First-principles data

r²SCAN predicts that Fe2Mo Laves phase has a bulk modulus B_0 of 203 GPa.
r²SCAN+U gives Cl16Ti7 (P21/c) a bulk modulus B_0 of 15 GPa.